[RPBE] Mn_Al substitution at the Σ5 (210)[001] STGB in Cu3Au-type Al3Sc, solute coverage of 0.89 nm⁻² (remark: not checked against measurements): lowest segregation energy relative to the same kind of site in bulk Al3Sc (negative if bound) = -0.59 eV